DFT results

Q: What does SevenNet-l3i5 (machine-learned potential) give for P-site N in rhombohedral Al2PAs (space group R3m) (1 in every 7 substituted)?
A: The substitution energy E_sub is 0.08 eV.

Task: estimate the PBEsol result for a neutral C interstitial in HfTiSi4 (space group F222) (36-atom cell).
Answer: average DOS within approximately ±0.4 eV of the Fermi level 0.298 states/eV per atom

Q: What does r2SCAN+D3(BJ) give for the (11-20) surface of In2PAs (space group P3m1) (8.4 Å film) (remark: doubtful: it includes the strain energy of another functional's geometry)?
A: The surface energy γ is 0.68 J m-2.

Task: estimate the WC result for the (10-11) face of rhombohedral Ba2P (space group R-3m) (t_film = 15.6 Å) (remark: doubtful: it includes the strain energy of another functional's geometry).
Answer: surface energy γ 0.39 J m-2